Computed values

An ordered alloy formed by replacing 1 out of every 16 Si atoms with O in Si (space group Fd-3m) (neutral Si15O cell of symmetry Imm2, in tension along [111], other stresses relaxed) was studied in RPBE (remark: the cell distorts with no load, and only one orientation of that was followed), where its true tensile stress (at 15% tensile strain) equals 14.4 GPa, its true tensile stress (at 17.5% tensile strain) equals 14.7 GPa, its true tensile stress (at 18.8% tensile strain) equals 14.5 GPa and its true tensile stress (at 20% tensile strain) equals 14.2 GPa. Cu (space group Fm-3m) (under a constant hydrostatic tension of 2 GPa, in tension along [111], other stresses relaxed, stress and strain counted from the hydrostatic state) was studied in DFT-PBEsol, where its true tensile stress (at 1% tensile strain) equals 2.18 GPa, its true tensile stress (at 2.5% tensile strain) equals 5.29 GPa, its true tensile stress (at 5% tensile strain) equals 9.89 GPa, its true tensile stress (at 7.5% tensile strain) equals 13.9 GPa and its true tensile stress (at 10% tensile strain) equals 17.0 GPa. NiAl (space group Pm-3m) (in uniaxial strain normal to (100), lateral lattice held) was studied in RPBE (remark: past the first instability in r2SCAN), where its true tensile stress (at 21% tensile strain) equals 21.2 GPa, its true tensile stress (at 24% tensile strain) equals 22.6 GPa, its true tensile stress (at 27% tensile strain) equals 23.8 GPa, its true tensile stress (at 30% tensile strain) equals 24.8 GPa, its true tensile stress (at 33% tensile strain) equals 25.6 GPa and its true tensile stress (at 36% tensile strain) equals 26.4 GPa.